HSE06 predicts that a (100) slab of Sr₂In₂O₅ [C2/m] (film thickness 9.6 Å) has an average nearest-neighbor distance ⟨dNN⟩ of 2.222 Å, a z_max − z_min of the slab's atomic positions of 7.575 Å and a minimum interatomic distance of 2.088 Å.
r2SCAN gives a (100) slab of In₆PSb₅ [C2] (film thickness 20.4 Å) an average nearest-neighbor distance ⟨dNN⟩ of 2.723 Å, a z_max − z_min of the slab's atomic positions of 18.83 Å and a minimum interatomic distance of 2.546 Å.
r2SCAN predicts that a (110) slab of Ir₈Cu [I4/mmm] (film thickness 11.4 Å) has an average nearest-neighbor distance ⟨dNN⟩ of 2.635 Å, a z_max − z_min of the slab's atomic positions of 9.374 Å and a minimum interatomic distance of 2.613 Å.
PBEsol gives a (010) slab of Ni₃Cu [C2/m] (film thickness 3.7 Å) an average nearest-neighbor distance ⟨dNN⟩ of 2.337 Å, a z_max − z_min of the slab's atomic positions of 2.438 Å and a minimum interatomic distance of 2.257 Å.
r2SCAN gives a (110) slab of ZrRhAs [F-43m] (film thickness 4.3 Å) an average nearest-neighbor distance ⟨dNN⟩ of 2.482 Å, a z_max − z_min of the slab's atomic positions of 2.209 Å and a minimum interatomic distance of 2.435 Å.
PBEsol gives a slab model of the (100) surface of AgCu₇ (ca. 7 Å thick, outermost silver exchanged for nickel) an average nearest-neighbor distance ⟨dNN⟩ of 2.461 Å, a distance between the outermost atomic planes of 5.659 Å and a nearest-neighbour distance from a substitution site to the rest of the slab of 2.421 Å.
r2SCAN predicts that the (010) surface of In3P2As [Cc] (18.9 Å film) has an average nearest-neighbor distance ⟨dNN⟩ of 2.560 Å, a z_max − z_min of the slab's atomic positions of 17.45 Å and a minimum interatomic distance of 2.512 Å.
r2SCAN predicts that a (100) slab of CaRhPtGa₂ [P4/nmm] (film thickness 4.2 Å) has an average nearest-neighbor distance ⟨dNN⟩ of 2.530 Å, a z_max − z_min of the slab's atomic positions of 2.457 Å and a minimum interatomic distance of 2.438 Å.